| Compound | Symmetry | System | Functional | Remark | Result |
|---|---|---|---|---|---|
| InAl3PSb3 | R3m | - | SevenNet-l3i5 (machine-learned potential) | - | formation energy from the elements -0.21 eV atom⁻¹ |
| orthorhombic Ti₅In₃ | Cmmm | - | GGA-PBEsol | - | ρ 6.718 g cm⁻³; mean nearest-neighbour distance 2.885 Å; cell length a 8.350 Å; cell length b 8.411 Å; c-axis lattice parameter 4.109 Å; avg. NN distance at the Ti site (12 neighbors) 2.938 Å |
| rhombohedral Ag₂TeCl₆ | R3̄ | - | r2SCAN+D3(BJ) | - | volume 25.0 Å^3/atom |
| trigonal W₂MoSiC₄ | P3m1 | - | r²SCAN | - | D(E) averaged from about 0.4 eV below to about 0.4 eV above E_F 0.493 states/eV per atom |
| tetragonal AuAlTi₂O₆ | P4/mmm | at 9 GPa | GGA-PBEsol | - | computed E_gap 0.00 eV |
| rhombohedral RuPt₂AgAu₄ | R3̄m | - | PBEsol+DMFT | - | highest long-lived on-site d-electron moment in the paramagnetic (PM) phase 1.223 Bohr magnetons; maximum instantaneous local moment of a d shell 1.905 Bohr magnetons; QP mass enhancement 1.877 |
| orthorhombic ErSeBr | Pmmn | - | MS-B86bl | not the ground state | maximum local spin moment 2.790 Bohr magnetons |
| Ba2Au3 | R-3m | - | MACE-MPA-0 (machine-learned potential) | - | min. optical phonon freq. at Γ (imag. as negative) 43.78 cm⁻¹ |
| orthorhombic GaInPAs | Ima2 | - | r²SCAN | - | formation energy from the elements -0.40 eV atom⁻¹ |
| cubic AgNiSn | F4̄3m | - | WC | - | volume 17.8 Å^3/atom |
| CaPt2AlSn | P4/nmm | - | PET-MAD-S 1.6 (machine-learned potential) | - | formation energy from the elements -0.93 eV atom⁻¹ |
| tetragonal YAu₄Ag₂ | I4/mmm | under biaxial strain of -1% in the (001) plane | PET-MAD-S 1.6 (machine-learned potential) | - | volume 19.3 Å^3/atom |
| orthorhombic Ca₄O₂TeSe | Amm2 | - | SG4 | - | harmonic average of the effective mass of holes over crystal directions 0.380 m0 |
| Nb2Ti4Cu3 | P-3m1 | - | GGA-PBEsol | - | volume 14.8 Å^3/atom |
| Co2Pt2Ni3Al7 | P4/mmm | - | HSE06 | - | volume 12.3 Å^3/atom |
| trigonal TiMo₃S₆Te₂ | P3m1 | under biaxial strain of -1.6% in the (0001) plane | BEEF-vdW | - | computed E_gap 0.00 eV |